Within DFT-LDA, KLiTe [P4/nmm, tetragonal] (+3% biaxial strain in the (001) plane, other dimensions held) (remark: doubtful) is found to have a hole mass (harmonic mean over directions) of 0.598 m_e.

BiSbO₄ [P2₁/c, monoclinic] was studied in GGA-PBEsol, where its hole mass (harmonic mean over directions) equals 1.222 m_e.

ZrPtS₄ [P2/m, monoclinic] (-3% uniaxial strain along [010]) was studied in PBE+D3(BJ) (remark: doubtful), where its hole mass (harmonic mean over directions) equals 0.573 m_e.

Within GGA-PBEsol, CdZnTe2 [Pmm2] is found to have a hole mass (harmonic mean over directions) of 0.151 m_e.

Within GGA-PBE, monoclinic HfO₂ (-1.2% biaxial strain in the (001) plane) (remark: doubtful) is found to have a hole mass (harmonic mean over directions) of 2.682 m_e.

Within r²SCAN+rVV10, ScPb₂SbO₆ [P4/mmm, tetragonal] (+3.6% biaxial strain in the (100) plane, other dimensions held) is found to have a hole mass (harmonic mean over directions) of 0.670 m_e, an energy relative to the unstrained cell of 37.77 meV/atom and a mean in-plane stress, positive in tension of 11.61 GPa.

BaAl2ZrO6 [I-42m] was studied in GGA-PBE, where its hole mass (harmonic mean over directions) equals 1.021 m_e.

beta-Pb₃P₂O₈ [R3̄m, rhombohedral] was studied in DFT-LDA, where its hole mass (harmonic mean over directions) equals 1.761 m_e.

ScAlO₃ [R3, rhombohedral] was studied in GGA-PBEsol (remark: doubtful), where its hole mass (harmonic mean over directions) equals 1.316 m_e.

SiGe₃O₈ [Immm, orthorhombic] (-3% biaxial strain in the (001) plane) was studied in DFT-LDA, where its hole mass (harmonic mean over directions) equals 1.230 m_e, its energy relative to the unstrained cell equals 44.39 meV/atom and its mean in-plane stress, positive in tension equals -27.79 GPa.

A sheet of Al4TeSeS2 was studied in DFT-LDA, where its hole mass (harmonic mean over directions) equals 0.231 m_e.

MgZnSe₂ [P3m1, trigonal] was studied in GGA-PBE, where its hole mass (harmonic mean over directions) equals 0.361 m_e, its shear modulus (Hill average) equals 19.98 GPa, its Young's modulus (Hill average) equals 52.87 GPa, its elastic constant C11 equals 78.22 GPa and its elastic constant C12 equals 38.46 GPa.

BaS₂ [C2/c, monoclinic] was studied in AM05 (remark: doubtful), where its hole mass (harmonic mean over directions) equals 1.498 m_e.

SnSiC₂ [P3m1, trigonal] (+1.2% biaxial strain in the (0001) plane) was studied in GGA-PBEsol, where its hole mass (harmonic mean over directions) equals 0.426 m_e.

TaSbO₅ [P2/m, monoclinic] was studied in GGA-PBEsol, where its hole mass (harmonic mean over directions) equals 1.509 m_e, its shear modulus (Hill average) equals 68.84 GPa and its Young's modulus (Hill average) equals 178.9 GPa.

LiAgCS₃ [Cc, monoclinic] was studied in LAK, where its hole mass (harmonic mean over directions) equals 1.094 m_e.

BaCaHf₂O₆ [P4/mmm, tetragonal] (on the lattice of BaSrHf2O6) was studied in r²SCAN (remark: doubtful), where its hole mass (harmonic mean over directions) equals 1.292 m_e.

Within GGA-PBEsol, wurtzite CdTe is found to have a hole mass (harmonic mean over directions) of 0.169 m_e, a shear modulus (Hill average) of 14.10 GPa, a Young's modulus (Hill average) of 38.04 GPa, an elastic constant C11 of 61.85 GPa and an elastic constant C12 of 34.70 GPa. Experimentally, CdTe (F-43m) has a hole mass of 0.72 m_e and a shear modulus of 13.9 GPa (polycrystal). Experimentally, CdTe (zincblende, F-43m) has a Young's modulus of 37 GPa.

Within GGA-PBEsol, Mg₂Zn₂STe₃ [Pm, monoclinic] (+0.8% biaxial strain in the (001) plane) is found to have a hole mass (harmonic mean over directions) of 0.290 m_e, an energy relative to the unstrained cell of 0.784 meV/atom and a mean in-plane stress, positive in tension of 0.617 GPa.

Ta₂O₅ [Pmmn, orthorhombic] (-2.25% biaxial strain in the (100) plane) was studied in GGA-PBE, where its hole mass (harmonic mean over directions) equals 2.101 m_e, its energy relative to the unstrained cell equals 19.23 meV/atom and its mean in-plane stress, positive in tension equals -10.36 GPa.

Within r²SCAN, Sc₂TaNbO₈ [I4̄, tetragonal] (-3% biaxial strain in the (001) plane) (remark: doubtful) is found to have a hole mass (harmonic mean over directions) of 1.634 m_e and an energy relative to the unstrained cell of 30.23 meV/atom.

Li₄NCl [R3̄m, rhombohedral] (-3% biaxial strain in the (0001) plane, other dimensions held) was studied in GLLB-SC (remark: doubtful), where its hole mass (harmonic mean over directions) equals 1.249 m_e.

Within r²SCAN+rVV10, SnSSe [C2/m, monoclinic] is found to have a hole mass (harmonic mean over directions) of 0.743 m_e.

Within MS2, NaLiClBr [R3m, rhombohedral] (-1.5% uniaxial strain along [0001]) (remark: doubtful) is found to have a hole mass (harmonic mean over directions) of 1.121 m_e.